Co4Al3Ga5 (P-43m) | PET-OMat-S (machine-learned potential) | K0 113 GPa
TiIr6Rh (Fm-3m, no. 225), Co_Rh, substitution level 1/4 | HSE06 hybrid DFT (remark: doubtful) | net spin magnetic moment per cell 0.582 Bohr magnetons
ordered W0.2Mo0.8Ge2 (Fmmm, no. 69), Bi_Ge (next to 5 Ge, 2 Mo and 3 W), substitution level 1/30 | r²SCAN+SOC (remark: doubtful: it includes the strain energy of another functional's geometry) | energy of substitution 2.7 eV
MgCd5ZnTe7 (R3m, no. 160), V_Te[0] (site 7 of 7), simulation box of 42 atoms | HSE06 hybrid DFT | average outward displacement of the defect's nearest neighbors -0.402 Å | maximum host-atom displacement 0.819 Å
Cu4TiSiSe2Te4 (Cm, no. 8) | MACE-MPA-0 (machine-learned potential) | K0 40 GPa
NbIrCu4 (F-43m, no. 216) | DFT-LDA | electronic DOS in a window of about ±0.4 eV centered on the Fermi energy 0.356 states/eV per atom
ordered PbSe0.375Te0.625 (Pmm2, no. 25), V_Te[0] (site 1 of 3), simulation box of 32 atoms | DFT-LDA | computed energy separation between the highest filled and lowest empty states 0.000 eV
In2Ga3Al2P7 (R3m, no. 160), Ge_Al (site 1 of 2), 25% Ge doping | r2SCAN meta-GGA | a-axis length 3.976 Å | c 67.41 Å | mean dopant-site bond length (CN = 4) 2.373 Å | ΔV_atom/V_atom 0.528 %
YAu2Al2(100) slab (I4/mmm, no. 139), 10.2 Å thin film | DFT-LDA (remark: doubtful) | electronic DOS in a window of about ±0.2 eV centered on the Fermi energy 0.602 states/eV per atom
B2 YbIr(110) slab, 11.6 Å thin film | r2SCAN meta-GGA | work function φ 3.6 eV
MoVSn2S8 (P3m1), Te substituting for S (site 2 of 8), 1 in 32 | rVV10 | electronic DOS in a window of about ±0.4 eV centered on the Fermi energy 0.322 states/eV per atom | net spin magnetic moment per cell 3.904 Bohr magnetons | largest local spin magnetic moment μ_spin 0.992 Bohr magnetons
Sr2Ir3AgSn4 (P-4m2, no. 115), V_Sn[0] (site 2 of 3), simulation box of 30 atoms | r2SCAN meta-GGA | average outward displacement of the defect's nearest neighbors 0.077 Å | maximum host-atom displacement 0.126 Å
Sc6CoAg2 (Amm2), Zr substituting for Sc (site 2 of 4), 1 in 18 | BEEF-vdW (remark: doubtful: it includes the strain energy of another functional's geometry) | energy of substitution 0.0 eV
Ga2S2Te (I41md, no. 109), Mn_Ga, substitution level 1/12 | DFT (PBEsol) | energy of substitution 1.4 eV
TiRu2Pt2Al3(110) slab (P4mm, no. 99), 8.7 Å thin film | HSE06 hybrid DFT | electronic DOS in a window of about ±0.2 eV centered on the Fermi energy 0.338 states/eV per atom
Mn4Al13Si4 (I-4m2), Cu substituting for Mn, 1 in 8 | PET-OMat-S (machine-learned potential) | energy of substitution 1.8 eV
Y4ScSe7 (Cm, no. 8), V_Y[0] (site 2 of 4), 36-atom supercell, referenced to the pure elements | r2SCAN meta-GGA | defect formation energy 2.9 eV
MgSnF6 (R-3), Bi substituting for Sn, 1 in 4 | DFT (PBEsol) (remark: doubtful: differences from other cells or methods may come from unequal k-meshes, smearings or other settings) | largest local spin magnetic moment μ_spin 0.181 Bohr magnetons
Cu2InGaTe4 (I-42m, no. 121), Al_In, substitution level 1/4 | HSE06 hybrid DFT (remark: doubtful: it includes the strain energy of another functional's geometry) | energy of substitution -0.2 eV
HgGeF6 (R-3, no. 148), In_Hg, substitution level 1/4 | r2SCAN meta-GGA | energy of substitution -2.4 eV
Mo3Zn2N(001) slab (P4132, no. 213), 6.7 Å thin film | r²SCAN+D3(BJ) | work function φ 4.3 eV
Ca2VN3 (Cmc21, no. 36) | M05-2X | computed largest gap near EF 5.802 eV | computed energy separation between the highest filled and lowest empty states 5.802 eV
A15 Nb3Ir, Mn_Ir, substitution level 1/8 | DFT (PBEsol) | electronic DOS in a window of about ±0.4 eV centered on the Fermi energy 0.751 states/eV per atom
Hf2Au3(110) slab (I4/mmm, no. 139), 9.8 Å thin film | HSE06 hybrid DFT | computed band gap 0.0 eV
HfTa2Cr8Al (P3m1, no. 156) | optPBE-vdW | electronic DOS in a window of about ±0.4 eV centered on the Fermi energy 0.829 states/eV per atom
Ti2Te2P (R-3m, no. 166), atomically thin sheet, 1 layer thick | DFT-LDA (remark: doubtful: it includes the strain energy of another functional's geometry) | enthalpy of formation -0.9 eV per atom
HfTi2Te6 (P-31m), sheet, 4 layers | HISS | electronic DOS in a window of about ±0.2 eV centered on the Fermi energy 0.197 states/eV per atom
Ag2FeSiS4 (Pc, no. 7), Ag_i[0], simulation box of 32 atoms | HSE12s | net spin magnetic moment per cell 15 Bohr magnetons | largest local spin magnetic moment μ_spin 3.504 Bohr magnetons
Mg3MoN4(110) slab (C2/m, no. 12), 11.2 Å thin film | DFT (PBEsol) | ionization energy 4.4 eV
beta-Ba2TiO4, Er_Ti, substitution level 1/4 | SevenNet-0 (machine-learned potential) | energy of substitution 2.9 eV
SnZnTe2 (P63mc), sheet, 1 layer | evGW0@PBEsol | computed Eg^dir 2.510 eV
PrRuGe (P4/nmm, no. 129) | DFT (PBEsol) | enthalpy of formation -0.7 eV per atom